Computed values

According to GGA-PBEsol, La5NS4 (#166) has an elastic constant C33 of 138.5 GPa, an elastic constant C44 of 71.60 GPa, a Poisson's ratio νH in the Hill approximation of 0.294, a vL (polycrystal) of 5.104 km s⁻¹, a speed of sound (shear waves, polycrystal) of 2.756 km s⁻¹ and a θD from elastic constants of 322.0 K.

At the r²SCAN level, Mo2Mn3Co (#166) shows an elastic constant C33 of 493.1 GPa, an elastic constant C44 of 125.9 GPa, a Poisson's ratio νH in the Hill approximation of 0.299, a vL (polycrystal) of 7.138 km s⁻¹, a speed of sound (shear waves, polycrystal) of 3.819 km s⁻¹ and a θD from elastic constants of 554.5 K.